[TASK] monoclinic NbSe2I2 [No. 12], 2D sheet, layer count 1: electron affinity = 3.70 eV
[HISS+SOC] tetragonal SnZrO4 (1 0 0) [No. 119], 9.9 Å thick: electron affinity = 3.26 eV
[LDA] Al2InNAs2, (11-20) slab, roughly 8 angstroms thick, using the ordered phase's crystallographic axes, outermost arsenic atoms replaced by phosphorus: electron affinity = 4.72 eV
[HISS] rhombohedral Al2InB2As5 (11-20) [No. 160], 5.7 Å thick: electron affinity = 4.12 eV
[r2SCAN+D3(BJ)] monoclinic Na2CN2 (1 0 0) [No. 12], 9.5 Å thick: electron affinity = 1.36 eV
[HSE06] In2Cs2As2S, (110) slab, slab thickness of about 12 Å, surface indexed in the ordered cell: electron affinity = 2.04 eV
[r2SCAN+D3(BJ)] monoclinic Al2Ga3InN6 (1 0 0) [No. 5], 9.6 Å thick: electron affinity = 3.98 eV
[PBEsol] trigonal LiGeBiTe3 (11-20) [No. 156], 8.5 Å thick: electron affinity = 3.86 eV
[HSE06] monoclinic Hg5BeTe6 (0 1 0) [No. 8], 20.2 Å thick: electron affinity = 4.30 eV
[TASK] AgAsO3 [C2/m], (110) surface, 8.2 Å film: electron affinity = 3.24 eV
[r2SCAN+rVV10] trigonal CrCdTlCl6 (11-20) [No. 149], 6.5 Å thick: electron affinity = 5.45 eV
[MS0] Sn2Ge3C [Imm2], (100) surface, 9.7 Å film: electron affinity = 4.43 eV
[r2SCAN] trigonal CrTl2NaCl6 (11-20) [No. 164], 13.8 Å thick: electron affinity = 4.50 eV
[TASK] Sn4TiS5Se5, neutral sulfur-on-selenium antisite defect (site 5 of 5) in a sheet, 30-atom host supercell (remark: doubtful): electron affinity = 5.50 eV
[HSE06] monoclinic HgBa2AsSb (0 1 0) [No. 11], 9.4 Å thick: electron affinity = 2.75 eV
[LDA] CsScCdCl6 [P312], (11-20) surface, 10.0 Å film: electron affinity = 4.38 eV
[HSE06] Ba2SrFeO6 [I4/m], (100) surface, 11.8 Å film (remark: doubtful): electron affinity = 4.10 eV
[rSCAN] orthorhombic Sr3SSe2 (0 1 0) [No. 71], 6.1 Å thick: electron affinity = 1.86 eV
[WC] Rb3AuI2 [I4/mmm], (100) surface, 7.6 Å film: electron affinity = 1.81 eV
[PBEsol] rhombohedral ordered Hg0.4Zn0.6Se0.6Te0.4 (11-20) [No. 160], 6.3 Å thick: electron affinity = 4.09 eV
[r2SCAN] FrTlCl3, (110) film, about 8 Å thick, with I for the outermost Cl: electron affinity = 4.82 eV
[WC] orthorhombic ZnBaOS (1 0 0) [No. 29], 12.5 Å thick: electron affinity = 1.81 eV
[HISS] monoclinic GeO2 (0 0 1) [No. 12], 10.6 Å thick: electron affinity = 4.74 eV
[PBEsol] monoclinic NbScSr2O6 (0 1 0) [No. 14], 11.4 Å thick: electron affinity = 3.00 eV
[EV93] orthorhombic ZnCa2O3 (1 0 0) [No. 36], 11.2 Å thick: electron affinity = 1.37 eV
[r2SCAN+D3(BJ)] monoclinic AsSe2 [No. 12], 2D sheet, 3-layer-thick film: electron affinity = 4.05 eV
[HSE06] PbSnTe2 [R3m], (11-20) surface, 8.8 Å film: electron affinity = 3.54 eV
[HSE06] ScInS2 [P63/mmc], (11-20) surface, 5.5 Å film: electron affinity = 2.74 eV
[MS2] tetragonal ordered AgCl0.5Br0.5 (1 1 0) [No. 122], 4.2 Å thick: electron affinity = 3.73 eV
[TASK] SrYAgSe3 [P21/m], (001) surface, 8.9 Å film: electron affinity = 2.62 eV
[HSE06] orthorhombic ordered In0.5Ga0.5As0.5Sb0.5 (1 1 0) [No. 17], 13.0 Å thick: electron affinity = 3.90 eV
[HSE06] orthorhombic CuSbTe (1 1 0) [No. 62], 8.2 Å thick: electron affinity = 4.20 eV